β-Si3N4, (C(Si) + Ge(Si)) complex, charge state 0, Cs symmetry
functional: PBEsol at r²SCAN's lattice
mean distance from C to 4 N neighbours (for the defect's C): 1.522 Å